Simulation summary

formula & space group & functional & result \\
\hline
RbKCd3O4 & Cm & DFT (r2SCAN) & me* along b 0.24 m0; electron effective mass me* at 13° from c 0.25 m0; electron eff. mass (13° off the (100) normal) 0.33 m0 \\
ZnC2O4·2H2O & C2/c & r2SCAN+rVV10 & me* along b 2.0 m0; me* (11° from [101]) 2.7 m0; electron effective mass along [10−1] 3.9 m0 \\
Cs2LiCl3 & Cmcm & r2SCAN+rVV10 & electron effective mass along c 0.43 m0; electron effective mass along a 0.45 m0; me* along b 0.64 m0 \\
CaTiSiO5 & C2/c & DFT (r2SCAN) & electron effective mass me* at 4° from c 0.77 m0; electron eff. mass (4° off the (100) normal) 8.1 m0; me* along b 8.5 m0 \\
RaGeN2 & Cmce & DFT (r2SCAN) & me* along b 0.21 m0; electron effective mass along a 0.26 m0; electron effective mass along c 0.31 m0 \\
C16H20ClNO2 & P-1 & r2SCAN+rVV10 & electron effective mass along a 3.1 m0; electron effective mass me* at 12° from c 14 m0 \\
BaLaIO6 & P312 & DFT (r2SCAN) & in-plane electron effective mass m*ab 0.68 m0; electron effective mass along c 0.58 m0 \\
magnesium sulfide (MgS) & P6_3mc & DFT (r2SCAN) & in-plane electron effective mass m*ab 0.29 m0; electron effective mass along c 0.28 m0 \\